{"formula": "tungsten carbide", "sg": "R3m", "xc": "optB88-vdW", "density of states within about 0.2 eV of the Fermi level [states/eV per atom]": 0.439, "mean Fermi velocity [10⁵ m/s]": 4.330}
{"formula": "SrMgCuAs2", "sg": "P3m1", "case": "keeping the SrMgCuSb2 lattice", "xc": "GGA-PBE", "density of states within about 0.2 eV of the Fermi level [states/eV per atom]": 0.585}
{"formula": "NbV2In", "sg": "Ama2", "case": "-1.5% biaxial strain in the (001) plane", "xc": "revTPSS", "density of states within about 0.2 eV of the Fermi level [states/eV per atom]": 1.150}
{"formula": "TaGe", "sg": "P6_3/mmc", "case": "at 4 GPa, starting from the wurtzite structure", "xc": "vdW-DF-cx", "density of states within about 0.2 eV of the Fermi level [states/eV per atom]": 0.774, "mean Fermi velocity [10⁵ m/s]": 4.230, "enthalpy relative to the zinc blende structure [meV/atom]": -736.6}
{"formula": "NbWC", "sg": "P3m1", "case": "+1% strain along the [11-20] axis, no transverse cell relaxation", "xc": "GGA-PBE", "density of states within about 0.2 eV of the Fermi level [states/eV per atom]": 0.359, "mean Fermi velocity [10⁵ m/s]": 6.276}
{"formula": "TiRuO4", "sg": "Cmmm", "xc": "LDA", "density of states within about 0.2 eV of the Fermi level [states/eV per atom]": 0.625, "spin polarisation near the Fermi level [%]": -34.08, "largest spin moment on one atom [μB]": 0.629}
{"formula": "La3Al", "sg": "Pm-3m", "xc": "GGA-PBEsol", "density of states within about 0.2 eV of the Fermi level [states/eV per atom]": 1.278, "mean Fermi velocity [10⁵ m/s]": 3.378}
{"formula": "TaW2N3", "sg": "P-6m2", "case": "+2% biaxial strain in the (0001) plane", "xc": "GGA-PBE", "density of states within about 0.2 eV of the Fermi level [states/eV per atom]": 0.436, "energy relative to the unstrained cell [meV/atom]": 15.45, "mean in-plane stress, positive in tension [GPa]": 11.92}
{"formula": "tungsten disilicide", "sg": "P6/mmm", "xc": "LDA", "density of states within about 0.2 eV of the Fermi level [states/eV per atom]": 0.414}
{"formula": "RuCo", "sg": "R-3m", "case": "+5.4% shear deformation between [11-20] and [1-100]", "xc": "r²SCAN", "remark": "not the ground state", "density of states within about 0.2 eV of the Fermi level [states/eV per atom]": 1.239, "mean Fermi velocity [10⁵ m/s]": 4.123, "spin polarisation near the Fermi level [%]": -9.06, "largest spin moment on one atom [μB]": 1.865}
{"formula": "HfZr3C4", "sg": "Pm-3m", "xc": "GGA-PBEsol", "density of states within about 0.2 eV of the Fermi level [states/eV per atom]": 0.134}
{"formula": "TiPdZn2", "sg": "P4/mmm", "case": "(100) biaxial strain, ε = +0.8%", "xc": "GGA-PBE", "density of states within about 0.2 eV of the Fermi level [states/eV per atom]": 0.804, "mean Fermi velocity [10⁵ m/s]": 3.503}
{"formula": "Heusler MnCu2In", "xc": "GGA-PBE", "density of states within about 0.2 eV of the Fermi level [states/eV per atom]": 0.360, "mean Fermi velocity [10⁵ m/s]": 7.552, "spin polarisation near the Fermi level [%]": -13.49, "largest spin moment on one atom [μB]": 3.656}
{"formula": "IrAl2", "sg": "P4/mmm", "case": "+0.5% uniaxial strain parallel to [110]", "xc": "LDA", "density of states within about 0.2 eV of the Fermi level [states/eV per atom]": 0.313, "mean Fermi velocity [10⁵ m/s]": 8.661}
{"formula": "MoReS2Se2", "sg": "P-6m2", "case": "-0.8% biaxial strain in the (0001) plane", "xc": "r²SCAN", "density of states within about 0.2 eV of the Fermi level [states/eV per atom]": 0.341}
{"formula": "NiCuSe2S2", "sg": "P2/m", "xc": "r²SCAN", "density of states within about 0.2 eV of the Fermi level [states/eV per atom]": 0.526}
{"formula": "platinum", "measured": "shear modulus = 63.12 GPa (298 K), Young's modulus = 165 GPa (fcc, 298 K, annealed), C11 = 347 GPa (fcc), C12 = 251 GPa (fcc)", "xc": "GGA-PBEsol", "density of states within about 0.2 eV of the Fermi level [states/eV per atom]": 1.767, "mean Fermi velocity [10⁵ m/s]": 4.371, "shear modulus (Hill average) [GPa]": 66.45, "Young's modulus (Hill average) [GPa]": 185.2, "elastic constant C11 [GPa]": 361.0, "elastic constant C12 [GPa]": 254.9}
{"formula": "TiPdGe", "sg": "P4/nmm", "xc": "LAK", "density of states within about 0.2 eV of the Fermi level [states/eV per atom]": 0.718}
{"formula": "Cd4Fe4CO", "sg": "Pmmm", "case": "keeping the Mn4Fe4CO lattice", "xc": "GGA-PBEsol", "density of states within about 0.2 eV of the Fermi level [states/eV per atom]": 0.688, "spin polarisation near the Fermi level [%]": -63.88, "largest spin moment on one atom [μB]": 2.116}
{"formula": "LaFeSi", "sg": "P4/nmm", "case": "under 10 GPa", "xc": "GGA-PBE", "density of states within about 0.2 eV of the Fermi level [states/eV per atom]": 0.817}
{"formula": "VPtSe2Te2", "sg": "P2/m", "xc": "LDA", "density of states within about 0.2 eV of the Fermi level [states/eV per atom]": 0.627, "spin polarisation near the Fermi level [%]": 45.42, "largest spin moment on one atom [μB]": 1.312}
{"formula": "CsAgF3", "sg": "I4/mcm", "case": "(100) biaxial strain, ε = -3.6%", "xc": "GGA-PBEsol", "density of states within about 0.2 eV of the Fermi level [states/eV per atom]": 0.199, "energy relative to the unstrained cell [meV/atom]": 14.02, "mean in-plane stress, positive in tension [GPa]": -3.677}
{"formula": "TiNbCo4", "sg": "F-43m", "xc": "TPSS", "density of states within about 0.2 eV of the Fermi level [states/eV per atom]": 1.393, "spin polarisation near the Fermi level [%]": -7.64, "largest spin moment on one atom [μB]": 0.348}
{"formula": "Zn2Al3", "sg": "C2/m", "case": "(100) biaxial strain, ε = +2%", "xc": "PBEsol+D3", "density of states within about 0.2 eV of the Fermi level [states/eV per atom]": 0.356}
{"formula": "Pd3Li", "sg": "Pm-3m", "xc": "GGA-PBEsol", "density of states within about 0.2 eV of the Fermi level [states/eV per atom]": 0.911, "mean Fermi velocity [10⁵ m/s]": 3.238}
{"formula": "δ1-molybdenum mononitride", "case": "(0001) biaxial strain, ε = +1.6%", "xc": "LDA", "density of states within about 0.2 eV of the Fermi level [states/eV per atom]": 0.534, "mean Fermi velocity [10⁵ m/s]": 6.262, "energy relative to the unstrained cell [meV/atom]": 10.50, "mean in-plane stress, positive in tension [GPa]": 10.76}
{"formula": "Ni3Cd3S4", "sg": "Pm", "xc": "r²SCAN", "remark": "doubtful", "density of states within about 0.2 eV of the Fermi level [states/eV per atom]": 0.228}
{"formula": "phi-AgIn2", "case": "+1.6% (001) biaxial strain, out-of-plane dimension fixed", "xc": "LDA", "remark": "doubtful: the k-mesh, or the interpolation on it, may be too coarse", "density of states within about 0.2 eV of the Fermi level [states/eV per atom]": 0.398, "energy relative to the unstrained cell [meV/atom]": 5.639, "mean in-plane stress, positive in tension [GPa]": 2.378}
{"formula": "ZrTaMo2Se8", "case": "nanosheet", "xc": "r²SCAN", "density of states within about 0.2 eV of the Fermi level [states/eV per atom]": 0.477}
{"formula": "NbV2MoSe6", "sg": "R3", "xc": "r²SCAN", "remark": "doubtful", "density of states within about 0.2 eV of the Fermi level [states/eV per atom]": 0.382, "spin polarisation near the Fermi level [%]": 8.01, "largest spin moment on one atom [μB]": 2.035}
{"formula": "HfMo3N4", "sg": "P-3m1", "case": "-4.5% (0001) biaxial strain, out-of-plane dimension fixed", "xc": "GGA-PBE", "density of states within about 0.2 eV of the Fermi level [states/eV per atom]": 0.334, "energy relative to the unstrained cell [meV/atom]": 105.8, "mean in-plane stress, positive in tension [GPa]": -39.47}
{"formula": "B2 NiTi", "xc": "r²SCAN", "density of states within about 0.2 eV of the Fermi level [states/eV per atom]": 1.205, "mean Fermi velocity [10⁵ m/s]": 3.773}